The reaction Si-O + H2S → Si-SH + H-O of one molecule with one Si-O bond in amorphous phase of La2Si2O7 (for one representative 1.66 Å Si–O bond, attacked Si coordinated by 4 O, leaving O by 2 Si, Si–O–Si angle 118°) was studied in transition-state theory on r²SCAN+rVV10 (remark: not checked against measurements; a learned potential made the glass; other bonds change too; the highest of 2 saddles; includes the molecule's move from another atom, where it may react more easily; rough, as the saddle's unstable mode wasn't resolved; a higher saddle may lie on the way; no tunnelling or back reaction), where its common logarithm of the preexponential factor A in s⁻¹ (T = 25 °C, zero-point contribution included) equals 12.2, its common logarithm of the preexponential factor A in s⁻¹ (T = 400 °C, zero-point contribution included) equals 12.6 and its common logarithm of the preexponential factor A in s⁻¹ (T = 900 °C, zero-point contribution included) equals 12.7.

wurtzite AlN with Zn on 8.33% of the cation sites and Ti on 8.33% of the cation sites ((0001) film at -1% biaxial strain, one quasi-random Al40Zn4Ti4N48 cell, uniform polarization reversal through the layered hexagonal structure) was studied in LDA (remark: the same calculation in r2SCAN+rVV10 missed its lab check; real films switch at far lower fields), where its Ec (intrinsic, max. path slope, forward) equals 34.3 MV/cm and its intrinsic coercive field from max. dE/dP along the path, backward switching equals 33.5 MV/cm.

the first transition state in the aqueous cleavage of the Si-N bond of Si(OSiH3)2(NH2)-NHSiH3 (a cluster model of silicon oxynitride) by HO2⁻ (keeping its O-O bond) (3 further explicit waters, etchant at 1 mol/L, associative path; at this point: Si-O forms) was studied in B3LYP-D4/C-PCM (remark: the vibrations don't confirm a saddle), where its Si(central)–N(leaving) bond length equals 1.705 Å, its modulus of the imaginary frequency ωi equals 28 1/cm, its Si···O distance for the bond being formed equals 2.820 Å and its ∠(forming bond, bond to LG) equals 75 degrees.

Within r²SCAN+rVV10, a C atom (bonded to 3 H and N) of intact adsorbed HNEtMe on uncovered (111) face of iridium (θ = 0.98 nm⁻²) is found to have a shortest C-H bond distance of 1.09 Å, a maximum bond distance r_max(C–H) of 1.10 Å, an interatomic distance between bonded C and N atoms of 1.48 Å and a height z (z = 0 at the top heavy atom of the adsorbate-free surface) of 3.0 Å.

Within HSE06 ΔSCF on r²SCAN+rVV10 geometries, a surface Hf atom (bonded to 3 O and 3 F, and to Cl of the adsorbate; 2.7 Å below the adsorbate-free surface's top heavy atom) beside intact adsorbed AlCl3 on F/a-HfO2 at 6.7 F atoms nm⁻² (θ = 0.84 nm⁻²) (remark: its lab check passed, but had no case like this; one small patch, and a learned potential made the glass; the surface is metastable, as it has a lower form; less sure for a transition metal in a compound) is found to have a Hf 4f7/2 binding energy shift relative to the substrate peak of 0.82 eV.

the OH⁻-induced splitting of the Si–N bond of the water-solvated silicon nitride cluster Si(OH)3-NHSiH3 (no extra explicit waters, [etchant] = 1 mol/L, by an associative mechanism) was studied in DLPNO-CCSD(T)/CBS//B3LYP-D4 plus ωB97M-V/SMD solvation (remark: this method missed its lab check; with so few waters the separated reactants lie too high, so the etchant seems too reactive), where its relative Gibbs energy of the pre-reactive complex (25 °C, separated reactants as zero) equals -52.3 kJ/mol, its G(TS1) − G(separated reactants) for Si–O formation at 25 °C equals 7.2 kJ/mol, its ΔG(separated reactants → intermediate adduct) at 25 °C equals -35.6 kJ/mol, its free-energy change from the separated reactants to the second transition state (Si–N bond scission accompanied by hydrogen transfer) at 25 °C equals 18.8 kJ/mol and its relative free energy of the product complex (PC) at 25 °C, with the sum of the isolated reactants set to zero equals -61.8 kJ/mol.

Within G0W0@ωB97X-D3(BJ)//ωB97X-D3(BJ), gaseous SeCl(OSiMe3) (name: chloro(trimethylsiloxo)selenium) (remark: not checked against measurements) is found to have a binding energy of occupied level 13, counted from the highest, with levels of like energy grouped of 21.4 eV, a binding energy of occupied level 14, counted from the highest, with levels of like energy grouped of 22.3 eV, a binding energy of occupied level 15, counted from the highest, with levels of like energy grouped of 23.2 eV, a binding energy of occupied level 16, counted from the highest, with levels of like energy grouped of 25.7 eV and a binding energy of occupied level 17, counted from the highest, with levels of like energy grouped of 30.9 eV.

A Ga atom (neighbours O at 1.81, 1.83, 1.90 and 1.98 Å; nearest metal Ga at 3.16 Å; 3.32 Å from the defect) at an O vacancy (charge +2; the missing O was bonded to 3 Ga; nearest metals Ga at 1.8 Å, Ga at 2.4 Å, Ga at 2.6 Å, Ga at 2.9 Å and Ga at 3.3 Å) in amorphous Ga-Zn-O with Ga:Zn = 5:1 was studied in HSE06 ΔSCF on r²SCAN geometries (remark: not checked against measurements; a learned potential made the glass; includes a lasting rearrangement of the glass; without the cell's charged background, about 0.2 eV higher per unit of positive charge), where its ΔEB(Ga 2p) with respect to the pristine-film Ga average equals 0.47 eV.

the reaction Ni(Me-amd)2* → Ni(CH3NC(CH3)NCH2)(Me-amd)* + H* on Ni/Si-terminated NiSi(111) precovered with 1.3 Me-amd per nm² (1.54 nm² cell, Me-amd: N,N'-dimethylacetamidinate) was studied in harmonic transition-state theory on RPBE//rev-vdW-DF2 (remark: may be too fast, as any rise to the separated fragments isn't counted), where its log10 of the forward rate coefficient in s⁻¹ at 200 °C equals 4.4, its log10 of the forward rate coefficient in s⁻¹ at 300 °C equals 5.9, its log10 of the forward rate coefficient in s⁻¹ at 400 °C equals 7.0 and its log10 of the reactive uptake coefficient at 300 °C, excluding site blocking by the layer equals -8.1.

The reaction Mg-O + HCl → Mg-Cl + H-O of one molecule with one Mg-O bond in amorphous phase of MgSiO3 (typical-bond average, N = 3) was studied in rev-vdW-DF2 on r²SCAN+rVV10 geometries (remark: the same calculation in r2SCAN+rVV10 missed its lab check on reaction energies; a learned potential made the glass; the search is unsure in glasses with a metal; many such bonds gave no path; includes a settling of the glass itself; at some sites it includes a lasting rearrangement of the glass; at some sites it includes a settling of the glass itself), where its net reaction energy E_rxn (reference: molecule in vacuum and empty glass matrix, negative values favorable) equals 0.47 eV.

Within PBEsol, the band of the antisymmetric Si-C stretch of CH3 bonded to Si (mixed with the rock of CH3 bonded to Si; one mode per cell) at the reacting site after the step SiMe3Cl → SiMe3* + Cl* on pristine α-Al2O3(0001) (cell area 1.4 nm²) (remark: other bonds also changed, which the equation doesn't show; the product may have lower forms) is found to have an average length of the stretching bonds of 1.854 Å.

Within HSE06-D3(BJ)//r²SCAN+rVV10, the etch step CH3Cl(g) → CH3 (on 1 As) + Cl (on 1 Ga) (CH3Cl breaking its C-Cl bond) on unpassivated GaAs(110) surface (1.35 nm² surface cell) (remark: its k-points omit Γ, so the gap may be too wide) is found to have a calculated Eg of the thin slab before reaction, surface states included of 2.03 eV, a position of the slab's highest filled level prior to reaction, with the vacuum level set to zero of -5.70 eV, a lowest unoccupied level of the slab relative to the vacuum level before reaction of -3.67 eV, a calculated HOMO–LUMO gap of the thin slab at the transition state, including surface states of 2.03 eV and a calculated band gap of the thin slab with adsorbed products, including surface states of 2.01 eV.